Simulation summary

Ba5(O2)(PO4)3 (P63/m) by r2SCAN → principal EFG component V_zz at the P site 0.44 ×10²¹ V/m², asymmetry parameter of the electric field gradient at P 0.01